Computed values

- KAgZrTe₃ (No. 11): derived from AMSET without the carriers' screening of phonons (r2SCAN's bands fitted to HSE06's, with spin-orbit coupling), and from the phonons' Boltzmann equation (r2SCAN+rVV10) n-type zT_max at 600 K with κ_lat extrapolated from 300 K 0.391
- Sc₆SbO₁₂ (No. 148): r²SCAN net spin moment 0.05 μ_B/atom
- CaHfS3 (Pnma): HSE06 calculated energy gap 2.32 eV
- ZnSc₂Se₄ (No. 227): r2SCAN+rVV10 max. principal κL (300 K, BTE, r2SCAN) 6.81 W/(m·K), lattice thermal conductivity relative to bulk for a grain size of 50 nm at 300 K (dispersion-corrected r2SCAN) 42 %